- AlCuNiHf in #164: DFT-r2SCAN absorption cross section per particle volume (C_abs/V) for a small sphere immersed in water, 400 to 700 nm 13 μm²/μm³, absorption cross section per particle volume (C_abs/V) for a small sphere immersed in water, 700 to 1350 nm 6.7 μm²/μm³
- In2IrLa3 in #65: DFT-r2SCAN absorption cross section per particle volume (C_abs/V) for a small sphere immersed in water, 400 to 700 nm 19 μm²/μm³, absorption cross section per particle volume (C_abs/V) for a small sphere immersed in water, 700 to 1350 nm 5.2 μm²/μm³
- Au3Sr2 in #71: DFT-r2SCAN absorption cross section per particle volume (C_abs/V) for a small sphere immersed in water, 400 to 700 nm 30 μm²/μm³, absorption cross section per particle volume (C_abs/V) for a small sphere immersed in water, 700 to 1350 nm 9.3 μm²/μm³
- CuCa2Ge3 in #25: DFT-r2SCAN absorption cross section per particle volume (C_abs/V) for a small sphere immersed in water, 400 to 700 nm 9.6 μm²/μm³, absorption cross section per particle volume (C_abs/V) for a small sphere immersed in water, 700 to 1350 nm 8.9 μm²/μm³
- TiTaSe4 in P2/m: r2SCAN+rVV10 absorption cross section per particle volume (C_abs/V) for a small sphere immersed in water, 400 to 700 nm 18 μm²/μm³, absorption cross section per particle volume (C_abs/V) for a small sphere immersed in water, 700 to 1350 nm 6.7 μm²/μm³
- Al16Os7Hf6 in #225: DFT-r2SCAN absorption cross section per particle volume (C_abs/V) for a small sphere immersed in water, 400 to 700 nm 19 μm²/μm³, absorption cross section per particle volume (C_abs/V) for a small sphere immersed in water, 700 to 1350 nm 5.9 μm²/μm³
- Au6Ag in #148: DFT-r2SCAN absorption cross section per particle volume (C_abs/V) for a small sphere immersed in water, 400 to 700 nm 36 μm²/μm³, absorption cross section per particle volume (C_abs/V) for a small sphere immersed in water, 700 to 1350 nm 0.73 μm²/μm³
- ZnPd2MgSr2 in #72: DFT-r2SCAN absorption cross section per particle volume (C_abs/V) for a small sphere immersed in water, 400 to 700 nm 31 μm²/μm³, absorption cross section per particle volume (C_abs/V) for a small sphere immersed in water, 700 to 1350 nm 4.4 μm²/μm³
- Ca3Ge3Si in #12: DFT-r2SCAN absorption cross section per particle volume (C_abs/V) for a small sphere immersed in water, 400 to 700 nm 13 μm²/μm³, absorption cross section per particle volume (C_abs/V) for a small sphere immersed in water, 700 to 1350 nm 5.7 μm²/μm³
- InY3 in #139: DFT-r2SCAN absorption cross section per particle volume (C_abs/V) for a small sphere immersed in water, 400 to 700 nm 23 μm²/μm³, absorption cross section per particle volume (C_abs/V) for a small sphere immersed in water, 700 to 1350 nm 4.7 μm²/μm³
- PbGaTeO6 in P-31c: DFT-r2SCAN absorption cross section per particle volume (C_abs/V) for a small sphere immersed in water, 400 to 700 nm 12 μm²/μm³, absorption cross section per particle volume (C_abs/V) for a small sphere immersed in water, 700 to 1350 nm 9.6 μm²/μm³
- BaCaCu2P2 in P-3m1: DFT-r2SCAN absorption cross section per particle volume (C_abs/V) for a small sphere immersed in water, 400 to 700 nm 9.9 μm²/μm³, absorption cross section per particle volume (C_abs/V) for a small sphere immersed in water, 700 to 1350 nm 1.5 μm²/μm³
- MnGeAsO in P4/nmm: r2SCAN+rVV10 absorption cross section per particle volume (C_abs/V) for a small sphere immersed in water, 400 to 700 nm 12 μm²/μm³, absorption cross section per particle volume (C_abs/V) for a small sphere immersed in water, 700 to 1350 nm 9.8 μm²/μm³
- NiCrAs in #189: DFT-r2SCAN absorption cross section per particle volume (C_abs/V) for a small sphere immersed in water, 400 to 700 nm 15 μm²/μm³, absorption cross section per particle volume (C_abs/V) for a small sphere immersed in water, 700 to 1350 nm 5.0 μm²/μm³
- SnPt3Ba3 in #63: DFT-r2SCAN absorption cross section per particle volume (C_abs/V) for a small sphere immersed in water, 400 to 700 nm 21 μm²/μm³, absorption cross section per particle volume (C_abs/V) for a small sphere immersed in water, 700 to 1350 nm 7.7 μm²/μm³
- Hf2Sn in Cmmm: DFT-r2SCAN absorption cross section per particle volume (C_abs/V) for a small sphere immersed in water, 400 to 700 nm 14 μm²/μm³, absorption cross section per particle volume (C_abs/V) for a small sphere immersed in water, 700 to 1350 nm 5.1 μm²/μm³
- Pt2RhTi in #123: DFT-r2SCAN absorption cross section per particle volume (C_abs/V) for a small sphere immersed in water, 400 to 700 nm 6.2 μm²/μm³, absorption cross section per particle volume (C_abs/V) for a small sphere immersed in water, 700 to 1350 nm 2.5 μm²/μm³
- Pd4La3Ge2Si2 in #71: DFT-r2SCAN absorption cross section per particle volume (C_abs/V) for a small sphere immersed in water, 400 to 700 nm 20 μm²/μm³, absorption cross section per particle volume (C_abs/V) for a small sphere immersed in water, 700 to 1350 nm 8.0 μm²/μm³
- Zn2Ag4Y3 in #12: DFT-r2SCAN absorption cross section per particle volume (C_abs/V) for a small sphere immersed in water, 400 to 700 nm 34 μm²/μm³, absorption cross section per particle volume (C_abs/V) for a small sphere immersed in water, 700 to 1350 nm 4.0 μm²/μm³
- Ti2Te in #63: DFT-r2SCAN absorption cross section per particle volume (C_abs/V) for a small sphere immersed in water, 400 to 700 nm 15 μm²/μm³, absorption cross section per particle volume (C_abs/V) for a small sphere immersed in water, 700 to 1350 nm 4.9 μm²/μm³
- Cu4Rh2La3 in #12: DFT-r2SCAN absorption cross section per particle volume (C_abs/V) for a small sphere immersed in water, 400 to 700 nm 14 μm²/μm³, absorption cross section per particle volume (C_abs/V) for a small sphere immersed in water, 700 to 1350 nm 5.5 μm²/μm³
- Ni3Ge2 in #166: DFT-r2SCAN absorption cross section per particle volume (C_abs/V) for a small sphere immersed in water, 400 to 700 nm 19 μm²/μm³, absorption cross section per particle volume (C_abs/V) for a small sphere immersed in water, 700 to 1350 nm 3.4 μm²/μm³
- RhHf2 in #139: DFT-r2SCAN absorption cross section per particle volume (C_abs/V) for a small sphere immersed in water, 400 to 700 nm 13 μm²/μm³, absorption cross section per particle volume (C_abs/V) for a small sphere immersed in water, 700 to 1350 nm 6.1 μm²/μm³
- InRh2Mg2 in #71: DFT-r2SCAN absorption cross section per particle volume (C_abs/V) for a small sphere immersed in water, 400 to 700 nm 20 μm²/μm³, absorption cross section per particle volume (C_abs/V) for a small sphere immersed in water, 700 to 1350 nm 5.5 μm²/μm³